First-principles data

MgHg2Zn2Te5 (space group R3m), R3m order with 36% unlike pairs by PBEsol → formation energy -0.35 eV per atom
Ni5Sn2 (space group P4/mmm, No. 123) by HSE06 → lowest optical phonon at the zone centre (negative if imaginary) 101.1 cm⁻¹
Rb2CaHgF6 (space group Fm-3m) by r2SCAN → formation energy -2.95 eV per atom
Ta5W3 (space group P4/mmm, No. 123), uniaxial [001] strain of -2.4%, laterally clamped by r2SCAN → mean distance to the nearest neighbour 2.764 Å, shortest distance from Ta to its first shell of neighbours 2.754 Å, longest distance from Ta to its first shell of neighbours 3.248 Å
ordered Ga2Te0.75Se0.25 (space group Amm2, No. 38) by MACE-MPA-0 (machine-learned potential) → lowest optical phonon at the zone centre (negative if imaginary) -73.88 cm⁻¹
Rb2CoF4 (space group I4/mmm, No. 139), uniaxial [110] strain of +1% by PBEsol → volume 16.4 Å³ per atom
manganous oxide (space group R-3m, No. 166) by r2SCAN → largest spin moment on one atom 4.445 μB [experiment: ordered moment = 4.7 μB (NaCl type, rhombohedrally distorted, for Mn)]
Hf3Ru4N7 (space group C2/m, No. 12) by r2SCAN → mean distance from the Ru site to its 6 nearest neighbours 2.182 Å
ordered Ti0.75Hf0.25C (space group Cmmm, No. 65), biaxial ε∥ = -1%, (001) plane by optB88-vdW → theoretical band gap 0.00 eV
ordered Ba0.5Sr0.5Ta0.5Nb0.5O3 (space group F-43m, No. 216) by rSCAN → density of states within about 0.2 eV of the Fermi level 0.264 states/eV per atom
Rb2TeO2F4 (space group I4/m, No. 87) by DD-r²SCANH → theoretical band gap 8.75 eV
CaMgYTaO6 (space group F-43m) by AM05 → theoretical smallest direct gap 3.174 eV
Cu2ZnSiS4 (space group Pc), -4.5% biaxial strain in the (001) plane, other dimensions held by MACE-MPA-0 (machine-learned potential) → energy relative to the unstrained cell 47.01 meV/atom, mean in-plane stress, positive in tension -10.10 GPa
germanium(IV) selenide (space group I-42d, No. 122), biaxial ε∥ = -1.5%, (110) plane by LDA (remark: doubtful: it relaxed to a cell whose proportions differ from the given one's by over 8%) → energy relative to the unstrained cell 1.831 meV/atom, mean in-plane stress, positive in tension -0.776 GPa
Ni3AlAg2Cu9 (space group Cm, No. 8) by r2SCAN (remark: doubtful) → formation energy 0.05 eV per atom
WCr3P6Sb2 (space group Cm, No. 8) by r2SCAN → theoretical band gap 0.00 eV
Nb8Re (space group I4/mmm, No. 139), pressure: 12 GPa by r²SCAN+rVV10 → theoretical band gap 0.00 eV
Pd2Ni (space group I4/mmm, No. 139), AFM stacking of FM (110) layers by HSE03 (remark: doubtful: the run may have ended in a false, metastable or unconverged electronic or spin state) → density of states within about 0.4 eV of the Fermi level 0.438 states/eV per atom, largest spin moment on one atom 1.361 μB
LiHS (space group Pmc21) by LDA → theoretical smallest direct gap 3.015 eV
In5GaP3Sb3 (space group P3m1, No. 156) by PET-MAD-S 1.6 (machine-learned potential) → volume 29.1 Å³ per atom
ordered GaSe0.75S0.25 (space group P6_3mc, No. 186), pressure: 3 GPa by r²SCAN+D3(BJ) → mean electron effective mass 0.37 electron masses
IrCo3Ru (space group R3m, No. 160) by r2SCAN (remark: doubtful) → volume 12.6 Å³ per atom
Pd6Au5Cd (space group P2/m) by MACE-MPA-0 (machine-learned potential) (remark: without LO-TO splitting) → highest zone-center phonon frequency 169 cm⁻¹
ditantalum pentoxide (space group Pnma, No. 62) by r2SCAN (remark: doubtful: two programs disagree under PBEsol) → lattice constant c 9.956 Å
PbCd3S4 (space group Pm, No. 6) by TM (remark: doubtful: it relaxed to a cell whose proportions differ from the given one's by over 8%) → volume 25.9 Å³ per atom
YCoF6 (space group R-3, No. 148), fixed InCoF6 cell by r2SCAN → mean distance to the nearest neighbour 1.932 Å, mean distance from the Y site to its 6 nearest neighbours 2.172 Å
BaLi4Sb2 (space group R-3m, No. 166) by AM05 → mean electron effective mass 0.37 electron masses
CuScOTe (space group P4/nmm, No. 129) by MACE-MPA-0 (machine-learned potential) (remark: without LO-TO splitting) → highest zone-center phonon frequency 489 cm⁻¹
Ti3WO8 (space group Immm, No. 71) by r2SCAN → density of states within about 0.4 eV of the Fermi level 0.391 states/eV per atom, spin polarisation near the Fermi level 56.58 %
RbMgAuTe2 (space group I-4m2, No. 119) by PET-MAD-S 1.6 (machine-learned potential) → volume 31.1 Å³ per atom
NbMoC2 (space group P-6m2, No. 187) by r²SCAN+D3(BJ)-ATM → volume 10.9 Å³ per atom
Ir8Ge (space group I4/mmm, No. 139), biaxial ε∥ = +2%, (110) plane by r2SCAN → strain normal to the (110) plane -2.385 %